Computed values

a mean-field microkinetic model on r²SCAN+rVV10//rev-vdW-DF2 (worse than guessing on published processes) gives thermal Ir ALD on Ir(211) using (MeCp)Ir(CHD) followed by O₃ (doses: 10 Pa for 2 s then 100 Pa for 10 s, with 5 s purges, chd: 1,3-cyclohexadiene) (remark: this model missed its lab check; every site acts as a step edge in the model; the precursor already loosens a ligand as it lands; the model has no sink for the precursor's carbon, so any that stays limits growth; no sign that the precursor is stable; crowding rests on a rough rule; saturation is unsure, as dense layers rebuild the surface) a T_max of the ALD window (temperature scan from 50 to 400 °C) of 400 °C. HSE06 hybrid DFT gives an O vacancy with 2 N in place of 2 O beside it near the interface of amorphous HfO2 on amorphous SiO2 (0.3 Å into the amorphous HfO2 from interface 1) (remark: one site in one model) a net spin moment, q = 0 of 0.00 μ_B. harmonic transition-state theory on r²SCAN+rVV10//rev-vdW-DF2 gives the reaction H₂O* + I* → HI* + OH* on Mo(321) precovered with 6.3 I per nm² (1.11 nm² surface supercell) (remark: the same calculation in rev-vdW-DF2 missed its lab check on clean surfaces' barriers; an adsorbed state may be short-lived) a log10 of the site-normalized backward rate constant in s⁻¹ at unit coverages, 300 °C of 4.6. rev-vdW-DF2 gives Al(Me-amd)(C₂H₅)/Ni₂Al₃(101̄1) (Al-terminated) (Me-amd: N,N'-dimethylacetamidinate) a maximum C-N bond length within the adsorbate of 1.55 Å. HSE06 ΔSCF on r²SCAN+rVV10 geometries predicts that an S atom (in F3S; bonded to 3 F, and to Ge of the surface) of reacted SF4 (split into F3S (on Ge) and F (on Si)) on Si₀.₅Ge₀.₅(100)-(2×1):H with one H per dimer atom (areal coverage of 0.82 per square nanometer) (remark: its lab check passed, but had no case like this; one random arrangement of the alloy; other products may be lower; less sure, as electrons probably drifted into a level that the hole pulls down) has a binding energy E_b of the sulfur 2p3/2 level with respect to the vacuum level of the surface without adsorbates (calibrated to one measured line) of 171.30 eV. rev-vdW-DF2 gives the reaction SiH3Cl* → SiH3* + Cl* on Si-terminated tetragonal MoSi2(112) precovered with 3.6 (Cp) per nm² (1.65 nm² cell) (remark: the barrier may be too high, as the path starts above the reactants' lowest state; the layer rearranges into a higher form than its reference, and a lower one may exist; the search may have missed a lower arrangement of the layer) a length of the breaking Si-Cl bond in the transition state of 2.34 Å, a magnitude of the imaginary frequency at the transition state in the rigid-slab approximation of 182 cm-1, a net Bader charge of the adsorbate at the transition state of -0.23 e and a ZPVE correction to the forward barrier height of -0.04 eV. PBEsol on r²SCAN geometries predicts that gallium diffusion by exchange with a vacancy in RuSi (Pm3̄m, no. 221) (replacing silicon, with a silicon-site vacancy as its partner) (remark: the same calculation in r2SCAN missed its lab check; may not be converged with the cell's size) has an E_a for diffusion at constant c_v of 1.99 eV. rev-vdW-DF2//r²SCAN+rVV10 predicts that B₂H₆ adsorbed on fluorinated rutile TiO₂(110) with 5.2 terminal and 5.2 bridging F per nm² (coverage 0.87 per nm², reacted: split into B2H5F (with F from the surface, unbound) and HF (with F from the surface, unbound), 1 B-H bond opened) (remark: not checked against measurements; electrons probably enter the slab's conduction band, so it's sensitive to the cell and method; depends on the slab's thickness; the surface is metastable, as it has a lower form; other products may be lower) has a ΔE_ads, reactive, from the gas phase (exothermic < 0) of -1.13 eV. RPBE ΔSCF on r²SCAN+rVV10 geometries gives a surface Cu atom (bonded to H and 8 Cu; level with the adsorbate-free surface's top heavy atom; one of 4 alike) beside adsorbed atomic H on bare Cu(100) (coverage 0.99 per nm²) a Cu 2p3/2 core-level binding energy (CLBE, Fermi-level reference, aligned to one measured peak) of 932.61 eV and a binding energy offset of the copper 2p3/2 photoemission peak from the substrate's own peak of -0.20 eV. ωB97M-V/C-PCM//B3LYP-D4 predicts that oxidation of the Ge-Ge bond of cluster-model germanium, GeH₂(GeH₃)-GeH₃, by H₂O₂ with added F⁻ in water (3 additional explicit water molecules, 1 M preassociated etchant, single-step oxidation) (remark: this method missed its lab check; ωB97M-V's barriers for Ge and SiGe are far above those from measured etch rates) has an effective activation Gibbs energy at 25 °C (maximum rise above the lowest preceding minimum, reactants included) of 161.2 kJ mol⁻¹ and a log10 of the Eyring rate constant per bond (s⁻¹) at 25 °C and 1 M preassociated etchant of -15.5. r²SCAN+rVV10 predicts that one CO2 molecule in TiSi₂O₆ glass (remark: not checked against measurements; a learned potential made the glass; for the intact gas, which may also react with the glass; in some cells counted from a lower form of the glass) has a ΔE_sol (free gas → lowest-energy site, negative if exothermic, median over 5 cells) of -0.52 eV and an energy of solution from the free gas into the most stable site, zero-point energy included (negative if bound, median of 5 simulation cells) of -0.50 eV. LC-ωPBE-D3(BJ)/SMD//B3LYP-D4 predicts that the aqueous Ga(NH₂)₂(NH₃)-NHGa(NH₂)₂(NH₃) + H₃PO₄ reaction (Ga–N cleavage, GaN cluster model) (3 additional explicit H₂O, etchant at 1 mol L⁻¹, path starting with binding of the new group at the metal center) (remark: this method missed its lab check; the change with temperature is unreliable; the metal has fewer neighbors than in many solids, so may react far more easily than its film; the metal may hold too few waters; ωB97M-V's barriers on metals are below measured ones; forms with a further bridge, which can be much lower, were left out) has a per-bond log10 TST rate (rate in s⁻¹) for 1 M etchant at T = 80 °C of 6.7 and a per-bond log10 TST rate (rate in s⁻¹) for 1 M etchant at T = 160 °C of 7.9. ωB97X-D3(BJ) gives the gas-phase insertion pathway from ReCl₅ + SiH₂ to Re(SiH₂Cl)Cl₄ (remark: the bond is only partly broken in the product) a 298 K reaction entropy at 1 bar of -150.5 J/(mol K) and a ΔZPE_rxn of 17.2 kJ mol⁻¹. DD-PBE0 on HSE06 geometries predicts that the sulfur-oxygen pair (S_C–O_C) in 4H-SiC (P6₃mc, no. 186) (4H polytype, charge +1, spin 1/2, on the hexagonal site of C and the hexagonal site of C, about C1 symmetry, nucleus: Si with 1 O at 1.81 Å and 3 C at 1.84 to 1.87 Å, with the most spin) (remark: probably depends on the cell's size; sensitive to the k-mesh; rough, as it's sensitive to the k-mesh; the isotropic part lacks core polarization) has an isotropic part of the ²⁹Si hyperfine tensor of -14.4 MHz and a silicon-29 dipolar hyperfine coupling constant (A∥ − A_iso)/2 of -11.0 MHz. r²SCAN ΔSCF on r²SCAN+rVV10 geometries predicts that an Al atom (in C3H11AlNO3; bonded to H, O and N, and to O of the surface) of the adsorbed product of the step O-AlH2(NMe3)* + O3 → O-AlH(NMe3)(OOOH)* (earlier: AlH3(NMe3) binds at O-H and loses H as H2) on α-cristobalite SiO₂(101) surface with 4.9 single silanol groups per nm² (areal coverage of 0.61 per square nanometer) (remark: not checked against measurements; the product may have lower forms) has a core-level Al 2p3/2 binding-energy shift (relative to Al bonded to 3 H and N in gaseous AlH3(NMe3)) of 1.51 eV, an initial-state part of the Al 2p3/2 shift (relative to Al bonded to 3 H and N in gaseous AlH3(NMe3)) of 2.02 eV and a final-state (screening) part of the Al 2p3/2 shift (relative to Al bonded to 3 H and N in gaseous AlH3(NMe3)) of -0.51 eV. r²SCAN+rVV10//rev-vdW-DF2 gives SiCl₄(ads) on NiSi₂(111) with Si termination and a precoverage of 13.0 Si/nm² (1.15 nm² surface supercell) (remark: the same calculation in rev-vdW-DF2 missed its lab check on clean surfaces) a binding energy to the surface (negative if bound) of -0.46 eV and an adsorption energy relative to that on the clean surface (positive = destabilized) of -0.04 eV. RPBE gives ZnS (P63mc) (wurtzite structure, in shear on (0001) along [1-100], other stresses relaxed) a τ_true(γ = 21%) of 4.74 GPa, a τ_true(γ = 24.5%) of 5.17 GPa, a τ_true(γ = 28%) of 5.45 GPa, a τ_true(γ = 29.9%) of 5.50 GPa, a τ_true(γ = 31.5%) of 5.47 GPa and a τ_true(γ = 32.4%) of 5.41 GPa. r2SCAN meta-GGA gives fluorine hopping between interstitial positions in zircon-type ZrSiO₄ (path: the lowest for long-range travel along one line, charge +1) (remark: not checked against measurements) an E_mig of 1.70 eV. r²SCAN + T-matrix and Boltzmann transport predicts that a tungsten-for-gallium substitution in corundum-type Ga₂O₃ (direction-averaged, q = +3, n_def = 1e20 cm⁻³, carrier-phonon scattering not included) (remark: this method missed its lab check on dopants that give free carriers; the defect's scattering is probably a little low) has a κ_lat at 300 K with the defect modeled as a pure force-constant perturbation of 13.7 W/m-K. HSE06-D3(BJ)//r²SCAN+rVV10 gives the etch step (*Ge)2(*GeCl)SiCl + Cl(g) → (*Ge)(*GeCl)SiCl2 + *Ge• (Cl• breaking the Si-Ge back bond, from the Si side; Ge in place of three of the site's Si neighbours) on Si(100)-(2×1) slab fully Cl-capped at the dimers, one Cl per dimer atom (surface unit cell of 1.18 nm²) (remark: not checked against measurements; without the halogen atom's spin-orbit coupling) a binding energy of the reactant on the surface before reaction (negative if bound) of -0.22 eV. r²SCAN+rVV10 with HSE06 band edges predicts that a platinum-for-arsenic substitution in monoclinic As₂Te₃ (Wyckoff position 4i, 6-fold coordinated by Te at 2.87 Å on average, Δμ_i = 0 for all elements (elemental references)) (remark: not checked against measurements) has a midgap formation energy of -0.86 eV and a lowest-formation-energy charge state at midgap of 1 e. RPBE//rev-vdW-DF2 gives HCOOH(ads) → COOH(ads) + H(ads) on the Rh(100) surface (remark: not checked against measurements) an energy of reaction with all species adsorbed separately of -0.40 eV. ωB97M-V/SMD//B3LYP-D4 predicts that the first transition state in the aqueous oxidation of the Ge-Si bond of GeH2(OH)-SiH3 (a cluster model of SiGe) by peracetic acid with HF (3 further explicit waters, etchant at 1 mol/L, its parts already together, multistep oxidation; at this point: Si-O forms) has a WBI of the Ge–Si bond to the leaving group of 0.95, a net atomic charge of the germanium centre from intrinsic atomic orbitals of 0.63 e and a net atomic charge of the leaving Si from IAO population analysis of 0.50 e. HSE06 on r²SCAN+rVV10 geometries predicts that (Mg, W) co-doped anatase TiO₂ (1 Mg_Ti + 1 W_Ti in 16 f.u.) (most stable configuration found, fully relaxed cell) (remark: the same calculation in r2SCAN+rVV10 missed its lab check; these methods wrongly put other TiO2 phases below rutile) has an E_rel (rutile reference) of -59.1 meV per formula unit. ωB97X-D3(BJ) gives the gas-phase protolysis Rh(CH2CHCH2)3 + PH3 → Rh(CH2CHCH2)2(PH2) + CH3CHCH2 a distance between the newly bonded Rh and P atoms in the first product of 2.27 Å, a MBO of the newly formed Rh–P bond in product 1 of 0.99, a Hirshfeld stockholder charge on the first product's rhodium atom of 0.28 e, a length of the newly formed H–C bond in the second product of 1.10 Å and a second-product Mayer bond order for the newly created H–C bond of 0.96. r²SCAN+rVV10 predicts that the reaction F* + SiF3* → SiF4 (ligand's removal by a reducing agent's fragment; following SiF4 → SiF3* + F*; the grafted Si is bonded to one Al of the surface) on bare Al(111) surface (surface cell area 1.10 nm²) (remark: not checked against measurements; other bonds change too; the reference surface isn't in its lowest form) has a reverse barrier from the adsorbed products of 0.37 eV. harmonic transition-state theory on r²SCAN+rVV10//rev-vdW-DF2 gives the reaction Si3H8* → SiH3SiH2* + SiH3* on Si-terminated NbSi2(10-12) precovered with 5.2 I per nm² (1.53 nm² cell) (remark: the same calculation in rev-vdW-DF2 missed its lab check on clean surfaces' barriers; an adsorbed state may be short-lived; DFT didn't follow the whole path) a log10(k_f/s⁻¹) at 200 °C of 1.7, a log10(k_f/s⁻¹) at 300 °C of 3.4 and a log10(k_f/s⁻¹) at 400 °C of 4.6. optB88-vdW on rev-vdW-DF2 geometries gives an ordered monolayer of the alkyne C8H6 (R-C≡CH → RCC* + ½ H2, R = phenyl) on bare Co(0001) (remark: this kind of calculation missed its lab check) a molecular areal density of lowest energy per molecule (candidates 3.17, 3.81 and 4.76) of 3.17 molecules/nm². LAK on r²SCAN geometries gives a Zn atom (bonded to 4 O; 3.01 Å from the defect) at interstitial H (charge -1; as H on metal; nearest metals Zn at 1.6 Å, Zn at 2.2 Å, Zn at 2.7 Å, In at 2.8 Å and Zn at 3.0 Å) in non-crystalline In-Zn oxide of metal composition In:Zn = 2:1 (remark: such values missed their lab check; a learned potential made the glass; usually not the lowest form at this charge; includes a lasting rearrangement of the glass) a zinc-67 quadrupolar coupling C_Q of 16.4 MHz. ωB97X-D3(BJ) predicts that the gas-phase ligand exchange TaI5 + SiCl4 → TaClI4 + SiCl3I has a distance between the newly bonded Ta and Cl atoms in the first product of 2.31 Å, a MBO of the newly formed Ta–Cl bond in product 1 of 1.17, a Hirshfeld stockholder charge on the first product's tantalum atom of 0.38 e, a length of the newly formed Si–I bond in the second product of 2.39 Å, a second-product Mayer bond order for the newly created Si–I bond of 1.24 and a Hirshfeld charge on Si in the second product of 0.29 e. r²SCAN-D4/SMD//B3LYP-D4 predicts that Si-Ge bond breaking by F⁻(aq) in SiGe modeled as a SiH₂(GeH₃)-GeH₃ cluster (1 M etchant, 4 more waters treated explicitly, associative channel) (remark: this method missed its lab check) has a product-complex free energy at 25 °C, referenced to the free reactants of -6.9 kJ mol⁻¹. optB88-vdW//rev-vdW-DF2 gives TaCl adsorbed on Al-terminated Al3Ta(110) precovered with 17.2 Al per nm² (1.4 nm² cell) (remark: the same calculation in rev-vdW-DF2 missed its lab check on clean surfaces; the surface itself rearranges) a formation energy referenced to solid Ta and gas-phase HCl and H₂ of -0.76 eV and an adsorption energy relative to that on the clean surface (positive = destabilized) of -0.44 eV.